First-principles data

VMo4 (C2/m, monoclinic), (001) face, d_slab = 5.3 Å / PET-MAD-S 1.6 (machine-learned potential) / surface energy γ 3.31 J/m^2